First-principles data

In the lab, CsBr (Pm-3m) shows an ionisation energy of 7.29 eV (photoelectric threshold). We ran GGA-PBEsol on the (10-10) CsBr surface [P6_3/mmc] (t_film = 12.9 Å) and found that its ionization potential (IP) is 4.75 eV.
We ran HSE on the (11-20) surface of SrPtTeO6 [P312] (10.5 Å film) and found that its calculated direct gap E_g,dir is 2.288 eV.
We ran HISS on the (110) surface of RbSb2 [C2/m] (4.0 Å film) (remark: doubtful: the k-mesh, or the interpolation on it, may be too coarse) and found that its calculated direct gap E_g,dir is 0.182 eV.
When face-centered tetragonal In is calculated with r²SCAN+D3(BJ)-ATM (remark: doubtful), the near-Fermi-level density of states (DOS, window half-width ≈ 0.4 eV) is 0.393 states/eV per atom.
We ran HSE on neutral arsenic on the phosphorus site (site 2 of 2) in Ga6P4SbAs [C222] (48-atom simulation cell) and found that its average nearest-neighbor outward relaxation at the defect site is 0.066 angstrom and its displacement d_max of the most displaced host atom is 0.072 angstrom.
When gallium-site aluminum in AuGa [Pnma] (1 in every 16 substituted) is calculated with GGA-PBEsol, the near-Fermi-level density of states (DOS, window half-width ≈ 0.4 eV) is 0.263 states/eV per atom.
When the (100) CuIrS2 surface [P2/m] (t_film = 11.8 Å) is calculated with GGA-PBEsol, the ionization potential (IP) is 4.06 eV.
We ran HSE03 on the (100) surface of CaAuZn3 [I4mm] (4.1 Å film) and found that its calculated energy gap is 0.00 eV.
We ran r²SCAN on V7Co [I4/mmm] and found that its near-Fermi-level density of states (DOS, window half-width ≈ 0.2 eV) is 0.866 states/eV per atom.
We ran DFT-LDA on WTi2SiC4 [P3m1] and found that its near-Fermi-level density of states (DOS, window half-width ≈ 0.2 eV) is 0.335 states/eV per atom.
When a sheet of InGaS2Se [Cmc21] (1 layer) is calculated with r²SCAN+D3(BJ)-ATM, the ΔE_f is -0.79 eV atom⁻¹.
We ran rSCAN on Pd3Au5 [Cmmm] and found that its near-Fermi-level density of states (DOS, window half-width ≈ 0.4 eV) is 0.517 states/eV per atom.
When the (100) surface of HfNi2Si2 [P4/nmm] (7.4 Å film) is calculated with vdW-DF2 (remark: doubtful: it includes the strain energy of another functional's geometry), the E_surf is 1.44 J m-2.
We ran rVV10 on MnNb2S6 [C2/m] (remark: not the ground state; without LO-TO splitting) and found that its highest optical phonon frequency at Γ is 388 1/cm.
We ran r²SCAN on a neutral O interstitial in Sc3Al3WO12 [R3] (38-atom cell) and found that its cell spin magnetic moment is 2 μ_B.
We ran HSE on KNaPtAs2 [Cmcm] and found that its calculated energy gap is 1.10 eV.
When the (11-20) Mg4PtPdGe2 surface [P-6m2] (t_film = 8.8 Å) is calculated with MS-B86bl (remark: doubtful), the work function Φ is 4.00 eV.
When niobium-site lead in NbS [P3m1] (1 in every 18 substituted) is calculated with vdW-DF3-opt2, the near-Fermi-level density of states (DOS, window half-width ≈ 0.4 eV) is 0.638 states/eV per atom.
We ran PET-MAD-S 1.6+D3(BJ) (machine-learned potential) on the (11-20) CsMgTlCl6 surface [P312] (t_film = 13.3 Å) and found that its E_surf is 0.25 J m-2.
When a neutral Pd interstitial in SrPd2Bi2 [P-1] (30-atom cell, from the pure elements) is calculated with r²SCAN+D3(BJ), the E_f is 0.04 eV.
When the (001) CoGa2 surface [Cmcm] (t_film = 17.2 Å) is calculated with HSE, the work function Φ is 4.11 eV.
We ran HSE12s on the (110) BaZrWN4 surface [P2_1/m] (t_film = 8.0 Å) (remark: doubtful: the cells may differ in a second way, such as a distortion that only some of them made, so their differences needn't come from the stated change) and found that its EA is 1.48 eV.
When Rb4Sr8Bi4O19F [Fmmm] is calculated with HSE, the calculated largest spacing between adjacent energy levels near the Fermi level is 2.259 eV and the calculated E_LUMO − E_HOMO is 0.000 eV.
When the (110) Au5Zn2Al2 surface [C2/m] (t_film = 8.2 Å) is calculated with TM, the near-Fermi-level density of states (DOS, window half-width ≈ 0.2 eV) is 0.340 states/eV per atom.